Computed values

Formula  Symmetry  Case  Functional  Remark  Magnetization M [μB per atom]
monoclinic manganese mercury chloride MnHgCl2  C2/m, #12  +2.4% biaxial strain in the (010) plane  PBEsol  -  0.00
monoclinic Co3NCl2I  Pm, #6  -  r²SCAN+rVV10  doubtful: two programs disagree under rVV10  0.71
TiCuAl  Imma  -  optB88-vdW  -  0.30
monoclinic lithium manganese chloride LiMnCl6  C2/m, #12  -  HISS  -  0.25